DFT results

Formula; Space group; System; Theory; Remark; Result
Nb2CN(001) surface; Pmmn; 12.5 Å film; r2SCAN; -; electronic density of states near the Fermi level (within about 0.2 eV) 0.426 states/eV per atom
orthorhombic tungsten(IV) telluride; -; atomically thin sheet, 2 layers; optB88-vdW; -; electronic density of states near the Fermi level (within about 0.2 eV) 0.185 states/eV per atom
Ba2SrSi6(010) surface; C2/m; 8.0 Å film; PBEsol; -; electronic density of states near the Fermi level (within about 0.2 eV) 0.323 states/eV per atom
β-elemental tin(110) surface; -; 12.4 Å film; LDA; doubtful: the k-mesh, or the interpolation on it, may be too coarse; electronic density of states near the Fermi level (within about 0.2 eV) 0.575 states/eV per atom
monoclinic cobalt monogermanide(100) surface; C2/m; 17.4 Å film; optB86b-vdW; -; electronic density of states near the Fermi level (within about 0.2 eV) 0.695 states/eV per atom
B2 YCu(110) surface; -; 12.3 Å film; r2SCAN; -; electronic density of states near the Fermi level (within about 0.2 eV) 0.734 states/eV per atom
In (indium metal); Fm-3m; -; PBE; -; "electronic density of states near the Fermi level (within about 0.2 eV) 0.459 states/eV per atom; avg. Fermi velocity vF 14.15 10⁵ m/s"
CoRu(110) surface; P4/mmm; 7.2 Å film; PBE; -; "electronic density of states near the Fermi level (within about 0.2 eV) 1.536 states/eV per atom; spin polarization near the Fermi level -4.99 %"
PdAg3(100) surface; Pnnm; 5.0 Å film; PBE; -; electronic density of states near the Fermi level (within about 0.2 eV) 0.352 states/eV per atom
TaNbC2; P-6m2; (11-20) surface, 6.0 Å film; PBE; -; electronic density of states near the Fermi level (within about 0.2 eV) 0.423 states/eV per atom
rock-salt HfN; Fm-3m; (001) surface, 13.6 Å film; PBE; -; electronic density of states near the Fermi level (within about 0.2 eV) 0.272 states/eV per atom
PtCoO2 delafossite(11-20) surface; -; 4.2 Å film; PBEsol; -; electronic density of states near the Fermi level (within about 0.2 eV) 0.853 states/eV per atom
RuAl; -; (110) film, about 11 Å thick, with Ge for the outermost Al; PBE; -; electronic density of states near the Fermi level (within about 0.2 eV) 0.822 states/eV per atom
V2HfSi; Fm-3m; -; PBEsol; doubtful; "electronic density of states near the Fermi level (within about 0.2 eV) 0.947 states/eV per atom; avg. Fermi velocity vF 1.909 10⁵ m/s"
Ni2Cu3(001) surface; C2/m; 3.9 Å film; LDA; -; electronic density of states near the Fermi level (within about 0.2 eV) 1.926 states/eV per atom
MnGaGe(100) surface; P4/nmm; 7.9 Å film; r2SCAN; -; "electronic density of states near the Fermi level (within about 0.2 eV) 0.468 states/eV per atom; spin polarization near the Fermi level -14.05 %; largest on-site spin moment 3.452 μB"
Fe2CoNi(010) surface; Cm; 7.5 Å film; PBE; -; "electronic density of states near the Fermi level (within about 0.2 eV) 0.963 states/eV per atom; spin polarization near the Fermi level -68.58 %; largest on-site spin moment 2.903 μB"
fcc aluminium(111) surface; -; 11.5 Å film; rSCAN; -; electronic density of states near the Fermi level (within about 0.2 eV) 0.408 states/eV per atom
TiNb3Ru6Al2(10-10) surface; P-3m1; 7.5 Å film; rev-vdW-DF2; -; electronic density of states near the Fermi level (within about 0.2 eV) 0.692 states/eV per atom
WMo6(110) surface; C2/m; 4.3 Å film; PBEsol; -; electronic density of states near the Fermi level (within about 0.2 eV) 1.216 states/eV per atom
PtNiGe2; Pmn21; (100) surface, 3.6 Å film; r2SCAN+rVV10; -; electronic density of states near the Fermi level (within about 0.2 eV) 0.463 states/eV per atom
ZrMoN2(11-20) surface; P-6m2; 5.9 Å film; PBEsol; -; electronic density of states near the Fermi level (within about 0.2 eV) 0.726 states/eV per atom
Al2CS(11-20) surface; R-3m; 4.8 Å film; PBEsol; -; electronic density of states near the Fermi level (within about 0.2 eV) 0.260 states/eV per atom
LiSc2Ga2(100) surface; P4/mbm; 10.3 Å film; rev-vdW-DF2; -; electronic density of states near the Fermi level (within about 0.2 eV) 0.997 states/eV per atom